Simulation summary

Task: estimate the r²SCAN + T-matrix and Boltzmann transport result for a Ti interstitial defect in 3C-carborundum (F-43m) (q = +4, no scattering by free electrons or holes) (remark: this method missed its lab check on dopants that give free carriers; the defect's scattering is probably a little low; may not be converged in the phonon mesh).
Answer: lattice thermal conductivity at room temperature for a defect concentration of 1 × 10¹⁷ cm⁻³ 503 W/mK, 300 K lattice thermal conductivity at a defect density of 1E18 cm-3 490 W/mK, lattice thermal conductivity (LTC) with 1 × 10^19 defects/cm^3 at room temperature 405 W/mK, κL at room temperature with 1 × 10²⁰ defects/cm³ 226 W/mK and phononic thermal conductivity at room temperature with 1 × 10²¹ defects per cubic centimetre 94.8 W/mK